Calculated properties

| compound | symmetry | method | result |
|---|---|---|---|
| CsBi(SO<sub>4</sub>)<sub>2</sub> | R-3 | DFT-r2SCAN | absolute value of the nuclear quadrupole coupling constant of bismuth 19.2 MHz; highest ν<sub>NQR</sub>(Bi) 3.20 MHz; electric field gradient V<sub>zz</sub> at S -2.95 ×10²¹ V/m²; EFG asymmetry (S) 0.00; absolute value of the nuclear quadrupole coupling constant of sulfur 4.96 MHz; highest ν<sub>NQR</sub>(S) 2.48 MHz |
| Fr<sub>2</sub>NpI<sub>6</sub> | Fm-3m | r2SCAN+U | average Bader volume of Fr 48.1 Å3; average Bader volume of Np 21.1 Å3; average Bader volume of I 53.8 Å3 |
| MnRhZn<sub>2</sub> | Fm-3m | DFT-r2SCAN | Fermi-level density of states 0.28 per eV per atom |
| K<sub>2</sub>NaPuF<sub>8</sub> | I4/mmm | r2SCAN+U | electric field gradient V<sub>zz</sub> at K -2.61 ×10²¹ V/m²; EFG asymmetry (K) 0.00; absolute value of the nuclear quadrupole coupling constant of potassium 3.80 MHz; highest ν<sub>NQR</sub>(K) 1.90 MHz; electric field gradient V<sub>zz</sub> at Na 0.55 ×10²¹ V/m²; EFG asymmetry (Na) 0.00 |
| CaCuP2O7 | P-1 | r2SCAN shifted to the HSE06 gap | RI (long-wavelength limit) 1.67; optical dielectric constant 2.80; index of refraction at 589 nm 1.69; zero-frequency electronic birefringence Δn(0) 0.106; birefringence (λ = 589 nm) 0.123; Abbe value 44 |
| CuAg<sub>2</sub>Zn<sub>4</sub> | C2/m | DFT-r2SCAN | ρ × λ (worst axis) 13.9 ×10⁻¹⁶ Ω m² |
| NiZr<sub>4</sub>(PO<sub>4</sub>)<sub>6</sub> | Pc | r2SCAN+U | density-of-states mass of conduction electrons 13 m_e; 300 K effective density of conduction-band states N<sub>C</sub> 1.2e+21 cm^-3; energy distance to the next-lowest conduction band with the same spin orientation 0.00 eV; energy offset to the CBM of the other spin channel 1.69 eV; hole effective mass 26 m_e; hole density-of-states effective mass 14 m_e |
| Pt<sub>2</sub>O<sub>2</sub>F<sub>3</sub> | C2/c | DFT-r2SCAN | Fermi-level density of states 0.20 per eV per atom |
| SrAg2Ga | P63/mmc | DFT-r2SCAN | imaginary part of the interband dielectric function at 3 eV 3.2; imaginary part of the interband dielectric function at 5 eV 3.5 |
| BaSrMgAsP | Cmc21 | r2SCAN+rVV10 | number of 5p electrons per barium atom in filled states 6.0; centroid of the occupied Ba 5p PDOS (E<sub>VBM</sub> = 0) -13.00 eV; number of 4s electrons per arsenic atom in filled states 1.8; centroid of the occupied As 4s PDOS (E<sub>VBM</sub> = 0) -9.27 eV; number of 4p electrons per arsenic atom in filled states 5.0; centroid of the occupied As 4p PDOS (E<sub>VBM</sub> = 0) -1.26 eV |
| C<sub>2</sub>H<sub>10</sub>Cl<sub>4</sub>N<sub>2</sub>Zn | P2<sub>1</sub>2<sub>1</sub>2<sub>1</sub> | r2SCAN+rVV10 | formation enthalpy -0.7 eV/atom |
| MgAu<sub>3</sub>Zn<sub>3</sub> | R-3 | DFT-r2SCAN | R(450 nm) 68 %; R(550 nm) 69 %; R(633 nm) 70 %; R(650 nm) 69 % |
| Ba<sub>3</sub>OsO<sub>7</sub> | P4/mbm | DFT-r2SCAN | energy separation between the two highest valence bands 0.00 eV |
| CH4N6 | P21/c | r2SCAN+rVV10 | electric field gradient V<sub>zz</sub> at C -1.64 ×10²¹ V/m²; EFG asymmetry (C) 0.72 |
| Sr<sub>3</sub>Y<sub>4</sub>S<sub>8</sub> | C2/m | r2SCAN+rVV10 | R(450 nm) 12 %; R(550 nm) 7 %; R(633 nm) 5 %; R(650 nm) 4 % |
| BaScF<sub>5</sub> | Immm | r2SCAN shifted to the HSE06 gap | real part of the refractive index for E ∥ a at 589 nm 1.42; refractive index along the b axis at 589 nm 1.42; c-axis refractive index at 589 nm 1.45 |
| RbAcPtO<sub>3</sub> | C2/m | DFT-r2SCAN | electron effective mass m* 0.40 m_e |
| YSc<sub>2</sub>AlS<sub>6</sub> | R3 | DFT-r2SCAN | cell volume per atom 21 Å³/atom |
| PdInTe4 | C2/m | r2SCAN+rVV10 | σ<sub>abs</sub>/V for a small spherical nanoparticle in water at λ = 400–700 nm 17 μm²/μm³; σ<sub>abs</sub>/V for a small spherical nanoparticle in water at λ = 700–1350 nm 3.8 μm²/μm³ |
| NbV<sub>2</sub>W<sub>3</sub> | C2/m | DFT-r2SCAN | ω<sub>p</sub> 5.75 eV; rms electron group velocity at E<sub>F</sub> 4.98 ×10⁵ m/s; ρλ 8.08 ×10⁻¹⁶ Ω m²; smallest intraband plasma frequency 5.12 eV; largest principal plasma frequency 6.69 eV; ρλ product along the best axis 6.06 ×10⁻¹⁶ Ω m² |
| La<sub>3</sub>YAg<sub>2</sub> | Pmc2<sub>1</sub> | DFT-r2SCAN | shortest La–Ag distance 3.00 Å; shortest Y–Ag distance 3.07 Å |
| Rb<sub>2</sub>MgCdAs<sub>2</sub> | P-4m2 | r2SCAN+rVV10 shifted to the HSE06 gap | calculated absorption edge offset above E<sub>g</sub> 0.12 eV; direct absorption edge (α = 10 μm⁻¹) 2.57 eV; coefficient of direct absorption for 589 nm light 5.9 per μm; ideal solar conversion efficiency of a 0.5 micron thick PV cell without phonon-assisted absorption 28.2 % |
| V<sub>2</sub>NiGa | Immm | DFT-r2SCAN | imaginary part of the interband dielectric function at 0.5 eV 64; imaginary part of the interband dielectric function at 0.75 eV 62; imaginary part of the interband dielectric function at 1 eV 34; imaginary part of the interband dielectric function at 1.25 eV 34; imaginary part of the interband dielectric function at 1.5 eV 26; imaginary part of the interband dielectric function at 2 eV 19 |
| NiCrTe<sub>4</sub> | P2/m | r2SCAN+rVV10 | shortest Ni–Te distance 2.56 Å; shortest Cr–Te distance 2.67 Å |
| Na3PoS2 | Ibam | r2SCAN+rVV10 | electric field gradient V<sub>zz</sub> at Po -212 ×10²¹ V/m²; EFG asymmetry (Po) 0.46; electric field gradient V<sub>zz</sub> at S 8.91 ×10²¹ V/m²; EFG asymmetry (S) 0.02; absolute value of the nuclear quadrupole coupling constant of sulfur 15.0 MHz; highest ν<sub>NQR</sub>(S) 7.48 MHz |
| alpha-MgPd<sub>3</sub> | I4/mmm | DFT-r2SCAN | CIE 1976 lightness 83; a* (CIELAB colour) 1; CIELAB b* (+ yellow, − blue) 2; chroma (C*<sub>ab</sub>) 2 |
| double perovskite LiSr2ReO6 | Fm-3m | DFT-r2SCAN | K/G 1.74; longitudinal elastic wave velocity (v<sub>l</sub>) 5.39 km/s; shear sound velocity 3.07 km/s; mean sound speed 3.42 km/s; Debye characteristic temperature 443 K; minimum lattice thermal conductivity κ<sub>min</sub> 1.2 W/mK |
| Ca<sub>2</sub>InRh<sub>3</sub>O<sub>8</sub> | R3m | DFT-r2SCAN | number of 5s electrons per indium atom in filled states 0.7; centroid of the occupied In 5s PDOS (E<sub>VBM</sub> = 0) -6.13 eV; number of 5p electrons per indium atom in filled states 0.7; centroid of the occupied In 5p PDOS (E<sub>VBM</sub> = 0) -5.02 eV; number of 4d electrons per rhodium atom in filled states 7.3; centroid of the occupied Rh 4d PDOS (E<sub>VBM</sub> = 0) -2.53 eV |
| CrPa<sub>8</sub>S<sub>17</sub> | C2/m | DFT-HSE06 | calculated E<sub>gap</sub> 0.5 eV |
| Cs<sub>2</sub>RbUBr<sub>8</sub> | P2/m | r2SCAN+rVV10 | saturation magnetization 0.023 T |
| GeV4Te8 | F-43m | r2SCAN + spin-orbit coupling | orbital moment per V atom (M ∥ a) -0.023 μB |
| montroseite vanadium(III) oxide hydroxide | - | r2SCAN+U shifted to the HSE06 gap | RI (long-wavelength limit) 2.12; optical dielectric constant 4.49; index of refraction at 589 nm 2.30; zero-frequency electronic birefringence Δn(0) 0.098; birefringence (λ = 589 nm) 0.201; direct absorption edge (α = 1 μm⁻¹) 2.44 eV |